tetragonal (P42/nmc) HfO2 with Y on 12.5% of the cation sites and compensating vacancies on 3.12% of the O sites, with the dopants filling adjacent cation planes in turn, normal to the polar phase's b axis, stress-free, Hf28Y4O62 cell by r²SCAN+rVV10 (remark: this method missed its lab check; the tetragonal cell is distorted, and is tetragonal only on average) => average low-frequency dielectric constant at constant strain 25.4, minimum principal value of the static relative permittivity tensor at fixed strain 22.1, middle principal static relative permittivity at fixed strain 25.4, largest eigenvalue of the static dielectric tensor at fixed strain 28.8
clean m-HfO<sub>2</sub>(001), F atom (bonded to C, and to Hf of the surface; one of 2 alike) of intact adsorbed CHF3, surface coverage 0.95 nm⁻² by HSE06 ΔSCF on r²SCAN+rVV10 geometries (remark: not checked against measurements; the surface is metastable, as it has a lower form; a bond of the surface opens) => F 1s binding energy shift relative to F bonded to C in gas-phase CHF<sub>3</sub> 0.35 eV
wurtzite GaN (space group P63mc), Ca on Ga's site next to Mn on Ga's site, charge -1, spin 2, about Cs symmetry, nucleus: Ga with 4 N at 1.91 to 1.97 Å, 3.22 Å from the atom with the most spin, mean of 2 alike by hybrid DFT (HSE06) (remark: the isotropic part lacks core polarization) => gallium-69 hyperfine parameter along the principal axis of weakest coupling 22.8 MHz, middle principal value of A(⁶⁹Ga) by magnitude 23.3 MHz, ⁶⁹Ga principal hyperfine coupling constant (largest in magnitude) 27.8 MHz
an NbOI2-type monolayer of TaOI2, relaxed from a polar start by PBEsol with spin-orbit coupling (remark: not checked against measurements; it has no polar well) => valence band maximum relative to the vacuum above (at X) -4.952 eV, Γ-valley conduction band edge E<sub>c</sub> relative to the vacuum level on the upper side -4.092 eV
AlCo (space group Pm-3m, no. 221), under (001)[100] shear, all other stress components relaxed by DFT (PBEsol) (remark: the same calculation in r2SCAN missed its lab check) => ideal shear strength (first maximum of the true stress) 28.0 GPa
tetragonal (P42/nmc) Hf0.5Zr0.5O2 with Sr on 3.12% of the cation sites, compensating vacancies on 1.56% of the O sites and uncompensated vacancies on 1.56% of the O sites, stress-free, one quasi-random Zr16Hf15SrO62 cell by r²SCAN+rVV10 (remark: not checked against measurements; the tetragonal cell is distorted, and is tetragonal only on average) => ε<sub>∞</sub> (mean) 5.09
amorphous Al2O3 on monolayer WSe2, Al atom (bonded to 5 O at 1.83 to 1.99 Å; 1.8 Å from the defect's centre; 2.2 Å into the amorphous Al2O3 from the interface) at an O dangling bond (backed by one Al) (charge -1; 1.4 Å into the amorphous Al2O3 from the interface) in a stack by PBEsol ΔSCF on HSE06+D3(BJ) geometries (remark: atoms' shifts narrowly missed their lab check; one small model of the interface; includes a wider rearrangement of the stack; a bond of the stack has broken; the frozen core made Al's shifts 12% off in test molecules) => aluminum 2p binding energy minus its average over the interior of the amorphous Al<sub>2</sub>O<sub>3</sub> lacking the defect -0.05 eV, ΔE<sub>init</sub>(Al 2p) relative to the mean binding energy inside defect-free a-Al<sub>2</sub>O<sub>3</sub> 0.03 eV, screening contribution to the Al 2p binding-energy shift with respect to the average inside the a-Al<sub>2</sub>O<sub>3</sub> without the defect -0.08 eV
an extra Y atom in organosilicate glass (SiCOH) with CH2 as a quarter of its bridges, charge +1, Fermi level at mid-gap, mean over cells' lowest sites by PBEsol on r²SCAN geometries (remark: not checked against measurements; the glass is a bond-switching model) => solution energy relative to bulk Y -0.20 eV, solution energy relative to an isolated Y atom -4.81 eV
Al<sub>2</sub>O<sub>3</sub> on the Ga-terminated GaSb(001) surface, O atom (bonded to 3 Al at 1.77 to 1.93 Å; 4.6 Å into the amorphous Al2O3 from the interface) in a stack by r²SCAN ΔSCF on HSE06 geometries (remark: atoms' shifts narrowly missed their lab check; one small model of the interface) => O 1s CLS vs. mean BE inside a-Al<sub>2</sub>O<sub>3</sub> 0.56 eV
AlN(0001), with three F for every four top Al atoms, surface F atom (bonded to Al, and to Si of the adsorbate; 0.1 Å above the adsorbate-free surface's top heavy atom) beside reacted SiMe3Cl (split into C3H9Si (on F) and Cl (on Al)), coverage 1.00 per nm² by PBEsol ΔSCF on r²SCAN+rVV10 geometries (remark: its lab check passed, but had no case like this; the slab has an unscreened polarization field; the slab's own field lowers the top's lines by roughly 0.55 eV against the substrate's; other products may be lower) => E<sub>B</sub>(F 1s) (adsorbate-free surface E<sub>vac</sub> = 0, calibrated to one experimental line) 693.07 eV
GaP (space group F-43m, no. 216), substitutional S on the P site at the P core of a Lomer dislocation, Burgers vector 1/2⟨110⟩, line along ⟨110⟩, glide plane (001), core structure: 5/7 ring, one defect per 15.4 Å of line by HSE06 on r²SCAN geometries (remark: the same calculation in r2SCAN missed its lab check in Si; may be much too strong, as the cell's other dislocations add to the shear; includes the potential of a charged line, which depends on the cell; the crystal between the cell's cores is strongly sheared) => binding energy to the dislocation in charge state +1 (positive = attractive) 0.10 eV
ZrSiO<sub>4</sub> (space group I4<sub>1</sub>/amd, no. 141), oxygen divacancy (V<sub>O</sub>–V<sub>O</sub>), charge +1, spin 1/2, about C2v symmetry, nucleus: Zr with 6 O at 2.11 to 2.23 Å, 2.95 Å from the atom with the most spin by DD-PBE0 on HSE06 geometries (remark: not checked against measurements) => C<sub>Q</sub>(⁹¹Zr) -40.0 MHz
rock-salt MgO, N-for-O substitution next to a N-for-O substitution (N<sub>O</sub>–N<sub>O</sub>), charge state +2, spin S = 1, roughly D2h local symmetry by r²SCAN on HSE06 geometries (remark: such values missed their lab check; not corrected for spin contamination; values under 150 MHz may be the supercell's) => ZFS parameter D (spin-spin only) 24348 MHz, magnitude of the transverse zero-field splitting from dipolar spin-spin coupling alone 17 MHz
amorphous ZrSiO<sub>4</sub> with one added Co atom, charge state q = +2, arithmetic mean over cells by DFT (r2SCAN) (remark: a learned potential made the glass) => Bader atomic charge of Co at the TS of the hop 1.34 e, transition-state total magnetic moment for migration 3 μ_B, closest-atom distance from Co in the transition-state configuration for migration 1.93 angstrom, distortion energy of the amorphous matrix at the saddle point for migration 2.67 eV
decomposition of surface-bound OOH to surface-bound O<sub>2</sub> and hydrogen adatom on Pt(111) by r²SCAN+rVV10//rev-vdW-DF2 (remark: not checked against measurements) => reaction energy at infinite separation of the adsorbed species -0.17 eV
bare CoSi2(111), ending in a Si-Co-Si trilayer, ordered monolayer of the amine C6H7N (R-NH2 → RNH2*, R = phenyl) by r²SCAN+rVV10 on rev-vdW-DF2 geometries (remark: this kind of calculation missed its lab check; at one density or more, not every molecule is bonded to the surface) => coverage Γ with the lowest energy per adsorbed molecule (3.28 or 4.1) 3.28 molecules/nm²